DFT results

AM05 run on Ti2In2N (titanium indium nitride) (space group R-3m), (11-20)-oriented surface, 7.8 Å thick film (remark: doubtful: it includes the strain energy of another functional's geometry) finished: surface energy σ = 1.49 J m-2
rVV10 run on ordered InSe0.75S0.25 (space group Pm) finished: calculated band gap = 0.00 eV